Calculated properties

DFT-PBEsol run on SnZn3Hf4O12 (Im-3, cubic) finished: hole effective mass (harmonic mean over directions) = 5.491 mₑ, modulus of rigidity (Hill average) = 86.26 GPa, Young's modulus E in the Hill approximation = 226.8 GPa, stiffness matrix element C11 = 365.9 GPa, stiffness matrix element C12 = 123.5 GPa
TASK run on AlSi2NbO8 (I-4m2, tetragonal) finished: hole effective mass (harmonic mean over directions) = 2.051 mₑ
DFT-PBEsol run on GeTe, freestanding sheet finished: hole effective mass (harmonic mean over directions) = 0.079 mₑ, average in-plane Young's modulus of the sheet = 51.42 N/m
r²SCAN+D3(BJ) run on gamma-GaSe (R3m), +2.4% biaxial strain in the (0001) plane, other dimensions held finished: hole effective mass (harmonic mean over directions) = 0.291 mₑ, strain-induced change in total energy = 10.46 meV per atom, average in-plane stress (tensile positive) = 2.826 GPa [experiment: GaSe (phase not stated): hole mass = 0.5 m_e (density-of-states, approximate value, p-type, Hall constant)]